Computed values

compound & symmetry & case & method & result \\
\hline
AgInMo$_{2}$O$_{8}$ & C2/c, No. 15 & (001) surface & r2SCAN & surface energy 0.2 J/m2 \\
GdO$_{4}$Sb & C2/c, No. 15 & - & HSE06 & theoretical least direct gap 4.13 eV \\
rutile IrO$_{2}$ & - & neutral O vacancy (VO) & r2SCAN & change of the net moment by a vacancy 0.00 μB \\
Bi$_{7}$NiS$_{48}$Sb$_{24}$ & Cm, No. 8 & - & r2SCAN+rVV10 & density 5.02 g/cm³; energy above competing phases 42 meV/atom; cohesive energy 3.28 eV/atom; states at Fermi level 0.14 per eV per atom \\